{"formula": "WRe", "sg": "No. 129", "case": "(211) slab", "xc": "PBEsol", "γ_surf [J/m^2]": 3.66}
{"formula": "ZnCo2Se4", "sg": "No. 12", "case": "(11-4) slab, no spin", "xc": "r2SCAN+rVV10", "γ_surf [J/m^2]": 0.57}
{"formula": "ZnGaAlSiAs4", "sg": "I-4", "case": "(211) surface", "xc": "r2SCAN", "γ_surf [J/m^2]": 0.84}
{"formula": "Li3AuZnGaAs3", "sg": "C2221", "case": "(311) surface", "xc": "r2SCAN", "γ_surf [J/m^2]": 0.48}